## baddeleyite-type hafnia, pair made of substitutional Si on the Hf site and substitutional S on the O site, charge +1, spin 1/2, on the O site with 4 Hf at a mean 2.20 Å, about C1 symmetry, nucleus: O with 1 Si at 1.76 Å and 2 Hf at 2.12 to 2.19 Å, 2.62 Å from the atom with the most spin
HSE06 results
remark: this charge is never the stable one
isotropic part of the ¹⁷O hyperfine tensor: -4.23 MHz
anisotropic part b of the ¹⁷O hyperfine interaction (A∥ = a_iso + 2b): -2.46 MHz
eQV_zz/h at the ¹⁷O nucleus: -3.74 MHz
quadrupole asymmetry parameter: 0.28
net unpaired spin inside the atomic Voronoi polyhedron: 0.014 electrons
s-orbital spin population in the atom's PAW sphere: 0.001 electrons